Simulation summary

DFT-PBEsol predicts that YLuN<sub>2</sub> (P-3m1) (at 4 GPa) has a calculated electronic band gap of 0.00 eV.
DFT-r2SCAN predicts that Ca2IrInO6 (C2/m) has a V/N of 12.5 Å^3/atom.
HSE03 predicts that Pu3Sn (P4mm) (+1.5% biaxial strain in the (100) plane) has a calculated electronic band gap of 0.00 eV.
DFT-PBEsol gives chalcopyrite CuTlTe<sub>2</sub> (+3.38% shear strain between [100] and [001]) a D(E) averaged from about 0.2 eV below to about 0.2 eV above E<sub>F</sub> of 0.138 states/eV per atom, an E<sub>strain</sub> of 2.554 meV per atom and a shear stress component of 0.773 GPa.
DFT-PBEsol gives Pt<sub>3</sub>Ni<sub>5</sub>Ge<sub>3</sub>Si<sub>5</sub> (Cm) (at 3 GPa) a D(E) averaged from about 0.4 eV below to about 0.4 eV above E<sub>F</sub> of 0.303 states/eV per atom.
r2SCAN+SOC predicts that Ag<sub>2</sub>Zn<sub>3</sub>Al<sub>3</sub> (R32) (remark: doubtful) has a D(E) averaged from about 0.2 eV below to about 0.2 eV above E<sub>F</sub> of 0.173 states/eV per atom.
DFT-HSE06 predicts that USi<sub>3</sub> (Pm-3m) (+1.5% biaxial strain in the (001) plane, other dimensions held) has a lowest zone-centre optic mode frequency (negative when imaginary) of 176.7 cm^-1.
DFT-PBEsol predicts that GaAlP2 (C2/m) (remark: doubtful) has an electron effective mass of 0.24 mₑ.
HSE06+D3 gives CI<sub>2</sub>Se<sub>4</sub> (Pna2<sub>1</sub>) (at 6 GPa) a calculated electronic band gap of 1.89 eV.
PBEsol+DMFT predicts that Hf<sub>5</sub>Mn<sub>4</sub>Co (P4/mmm) (on the lattice of Ti5Mn4Co) has a largest local d moment surviving at long times in the paramagnet of 0.315 μ_B, a maximum instantaneous local moment of a d shell of 1.809 μ_B and a quasiparticle mass enhancement of 1.305.
DFT-HSE06 gives YNiGe2 (Cmcm) (+3% biaxial strain in the (010) plane) a D(E) averaged from about 0.2 eV below to about 0.2 eV above E<sub>F</sub> of 0.300 states/eV per atom.
PBEsol+DMFT predicts that RuNi6Pd2 (Immm) has a largest local d moment surviving at long times in the paramagnet of 0.589 μ_B, a maximum instantaneous local moment of a d shell of 1.643 μ_B and a quasiparticle mass enhancement of 1.996.
r2SCAN+D3(BJ) gives Ti<sub>2</sub>Re<sub>2</sub>S<sub>7</sub>Se (P3m1) (at 2 GPa) an a-axis lattice constant of 3.279 Å, a c of 23.21 Å, a density ρ of 5.927 g cm⁻³, an average nearest-neighbor distance of 2.407 Å and a ⟨d⟩ from the Ti site to its 6 NNs of 2.414 Å.
AM05 gives CoIn<sub>2</sub> (Fddd) (+1.5% uniaxial strain along [001], other dimensions held) a D(E) averaged from about 0.4 eV below to about 0.4 eV above E<sub>F</sub> of 0.967 states/eV per atom.
mBEEF gives HfSn<sub>2</sub>PtSe<sub>8</sub> (P3m1) an electron effective mass of 0.45 mₑ.
MACE-MPA-0 (machine-learned potential) predicts that Ti<sub>2</sub>Pd<sub>2</sub>AlSb (Ama2) (at 2.5 GPa) has a V/N of 18.4 Å^3/atom.